According to r²SCAN, Zn₃Ni₂Sc₃ (P6̄2m) has a net moment of 0.00 μB/atom.

At the Boltzmann equation in r2SCAN level, ordered Mg₀.₇₅Zn₀.₂₅Te (P4̄3m) shows a share of the lattice thermal conductivity that is tunnelling between modes at 300 K by the Boltzmann equation in r2SCAN of 0.98 %, a ratio of the best direction's lattice thermal conductivity to the worst's at 300 K by the Boltzmann equation in r2SCAN of 1.00, a lattice thermal conductivity in its worst direction at 300 K by the Boltzmann equation in r2SCAN of 11.65 W/(m K), a mean width of the phonons, as a share of their frequency, at 300 K by the Boltzmann equation in r2SCAN of 0.92 % and a mean lattice thermal conductivity at 300 K by the Boltzmann equation in r2SCAN of 11.65 W/(m K).

At the r²SCAN level, the (10-2) surface of Cu2SiS3 (P21/c) shows a surface energy of 0.37 J/m2.

According to HSE06, on the structure from r2SCAN+U, tephroite (Mn₂SiO₄) has an electronic permittivity of 3.25.

At the PBE0 level, ZrPbO₄ (I4₁/a) shows an electronic permittivity of 5.24, a lowest optical vibration at Γ of 37 cm⁻¹ and a highest vibration at Γ, with the longitudinal shift of 693 cm⁻¹.

According to ensemble Monte Carlo (on r2SCAN's valleys corrected by HSE06), rutile GeO2 (P42/mnm) has a mean velocity of electrons over their first 50 nm at 300 kV/cm of 2.30 10⁷ cm/s and a drift velocity of electrons at 300 kV/cm of 2.38 10⁷ cm/s.

According to r²SCAN, LaPd5 (P6/mmm) has a spread of the superconducting gap over the Fermi surface in r2SCAN, with any correction for spin-orbit coupling of 77 %, a London penetration depth without defects in r2SCAN, with any correction for spin-orbit coupling of 64 nm, a coherence length without defects in r2SCAN, with any correction for spin-orbit coupling of 109 nm, a product of λ and the phonons' mean square energy of 79.6 meV² and a logarithmic mean energy of the phonons that couple in r2SCAN, with any correction for spin-orbit coupling of 8.1 meV.

At the HSE level, Mg2CdZnSe4 (I-42m) shows a volume of 26.1 Å³/atom.

At the r²SCAN level, Hf₂N₂S (Immm) shows a density of 8.36 g/cm³, an energy above competing phases of 44 meV/atom and a cohesive energy of 7.00 eV/atom.

At the r²SCAN level, ordered Mg₀.₅Cd₀.₂₅Zn₀.₂₅O (I4̄2m) shows a bulk modulus of 125 GPa.

According to r²SCAN, CaNdB12 (Fm-3m) has an energy of formation of -0.52 eV/atom.

According to the Boltzmann equation for a metal (on r2SCAN's electron-phonon coupling, with PBEsol's spin-orbit correction), Ir₃MoHf₄ (I4/mmm) has a mean free path of electrons at 300 K in r2SCAN, with any correction for spin-orbit coupling of 9.1 nm, a phonon-limited resistivity at 300 K in r2SCAN, with any correction for spin-orbit coupling of 22.84 μΩ cm, a resistivity at 300 K of a square wire 8 nm wide in r2SCAN, with any correction for spin-orbit coupling of 35.9 μΩ cm, a Drude lifetime of the electrons at 300 K in r2SCAN, with any correction for spin-orbit coupling of 11.8 fs, a ratio of the highest to the lowest resistivity by direction of 1.76 and a phonon-limited resistivity at 300 K along the best direction of 19.56 μΩ cm.

At the r2SCAN+rVV10 level, tetragonal TiPbO₃ shows a computed band gap of 2.04 eV.

At the r²SCAN level, rock-salt TaC shows a net moment of 0.00 μB/atom.

According to r²SCAN, LiMgAlH6 (P321) has a net moment of 0.00 μB/atom.

Measurements on ZrO2 (baddeleyite, P21/c) find a size of the birefringence of 0.07 (single crystal, at 589 nm). Measurements on ZrO2 (phase not stated) find a refractive index of 2.15 (visible). At the HSE06, of the electrons alone, at long wavelengths level, ZrO₂ (C2/m) shows a birefringence of 0.073 and a refractive index of 1.934.